- monoclinic PtFe₃As₈ [P2/m, no. 10]: r2SCAN meta-GGA number of electrons in occupied 3d states per Fe atom 6.9, mean energy of the filled iron 3d states measured from the Fermi level -2.08 eV, number of electrons in occupied 5d states per Pt atom 8.7, mean energy of the filled platinum 5d states measured from the Fermi level -4.41 eV, number of electrons in occupied 4s states per As atom 1.7, mean energy of the filled arsenic 4s states measured from the Fermi level -11.23 eV
- cubic ZnIrRhGe [F4̄3m, no. 216]: r2SCAN meta-GGA real part of the relative permittivity at 633 nm 4.0, imaginary permittivity ε″ at 633 nm 19